Computed values

compound  case  functional  remark  initial-state Ga 1s core-level binding energy shift relative to the Ga average in the defect-free film [eV]  initial-state Ga 1s core-level shift (CLS) from the same atom's binding energy in the pristine structure [eV]
non-crystalline InGaZnO4 formed by cooling at 270 kelvin per picosecond  Ga atom (bonded to 4 O; 2.67 Å from the defect) at interstitial H (charge +1; as a hydroxyl; nearest metals Ga at 2.3 Å, In at 2.5 Å, Ga at 2.5 Å, Zn at 2.6 Å and Ga at 2.7 Å)  DFT-r2SCAN  not checked against measurements; a learned potential made the glass; without the cell's charged background, about 0.2 eV higher per unit of positive charge; with the core hole its sign may differ  0.65  0.16